Calculated properties

compound & space group & case & theory & remark & average volume per atom [A^3/atom] \\
\hline
PtIrNb6 & Pm-3 & - & r2SCAN meta-GGA & - & 17.2 \\
ordered AlP0.5Sb0.5 & R3m & external pressure of 4 GPa & DFT (PBEsol) & - & 23.3 \\
PbCsO6I & P312 & external pressure of 5 GPa & SCAN+rVV10 & - & 17.3 \\
Ag2S3 & Fdd2 & - & HSE06 hybrid DFT & doubtful: it relaxed to a cell whose proportions differ from the given one's by over 8% & 25.6 \\